Within ωB97M-V//ωB97X-D3(BJ), the gas-phase protolysis Cu(acac)2 + HCl → Cu(acac)Cl + Hacac (Hacac: acetylacetone (enol), acac: acetylacetonate) (remark: this method missed its lab check on activation energies) is found to have an enthalpy of the doublet transition state relative to the separated reactants at 298 K of 21.4 kJ mol⁻¹.